Q: What does r²SCAN give for diffusion of the pair of substitutional Pt and a vacancy on Ni sites along the Σ5 (310)[001] symmetric tilt grain boundary in CsCl-type NiAl (remark: not checked against measurements)?
A: The segregation energy referenced to the identical defect in bulk NiAl (negative values favor segregation) is -0.59 eV.